Formula, Case, Method, Remark, Impurity segregation energy with respect to a substitutional lattice site in bulk CuAl2 (negative if bound) [eV]
Mo substituting for Al at the (112)[1-10] symmetric tilt grain boundary in θ-CuAl2, "substituting for Al 1.1 Å from the boundary plane, one solute atom per 0.83 nm²", DFT-r2SCAN, not checked against measurements, -0.64